amorphous Al2O3 between Ru(0001) electrodes, Ru atom (bonded to 9 Ru at 2.54 to 2.78 Å and 2 Al at 2.61 to 3.08 Å; in the electrode's outer plane) in a stack by LAK ΔSCF on r²SCAN geometries (remark: atoms' shifts narrowly missed their lab check; one small model of the interface; the stack has a lower, rebuilt form) → ΔEB(Ru 3d) relative to RuO4 vapor (solid referred to the Fermi level, vapor to the vacuum level) -15.67 eV, Ru 3d core-level shift (CLS) with respect to the mean line inside the electrode -0.44 eV